Simulation summary

compound & system & functional & remark & quadrupole coupling C_Q of ⁶⁷Zn [MHz] \\
\hline
low-density a-InGaZnO$_{4}$ model with ρ = 5.53 g·cm⁻³ & Zn atom (bonded to 4 O at 1.95 to 1.99 Å), quenched structure 8, no defects & r2SCAN with semicore states & such values missed their lab check; a learned potential made the glass & -14.7 \\